Simulation summary

crystal	system	method	result
wurtzite GaN co-doped with Mg (25% of cation sites) and Mo (8.33% of cation sites)	fully relaxed, single Ga32Mg12Mo4N48 SQS	r²SCAN+rVV10	Q_Bader(Ga), mean 1.65 e
Be/Ge co-doped zinc-blende GaN (8.33% Be and 8.33% Ge, as fractions of cation sites)	fully relaxed, single Ga40Be4Ge4N48 SQS	r²SCAN+rVV10	Q_Bader(Ga), mean 1.65 e; Q_Bader(Ge), mean 2.05 e; Q_Bader(Be), mean 1.73 e; Q_Bader(N), mean -1.69 e
wurtzite GaN with Ca on 8.33% of the cation sites and Ti on 8.33% of the cation sites	(0001) film at +2% biaxial strain, one quasi-random Ga40Ca4Ti4N48 cell	r²SCAN+rVV10	Q_Bader(Ga), mean 1.65 e
layered hexagonal (held flat) GaN with Mg on 12.5% of the cation sites and Sn on 12.5% of the cation sites	stress-free, one quasi-random Ga36Mg6Sn6N48 cell	r²SCAN+rVV10	Q_Bader(Ga), mean 1.69 e; Q_Bader(Sn), mean 2.14 e; Q_Bader(Mg), mean 1.71 e; Q_Bader(N), mean -1.75 e
NaCl-type GaN with 8.33% Be and 8.33% Sn substitution on the cation sublattice	fully relaxed, single Ga40Be4Sn4N48 SQS	r²SCAN+rVV10	Q_Bader(Ga), mean 1.75 e; Q_Bader(Sn), mean 2.25 e; Q_Bader(Be), mean 1.73 e; Q_Bader(N), mean -1.79 e